Calculated properties

Crystal & Space group & Functional & Volume [Å³ per atom] \\
\hline
ordered BaGe$_{0.5}$Si$_{1.5}$O$_5$ & P2$_1$, No. 4 & DFT (r2SCAN) & 15 \\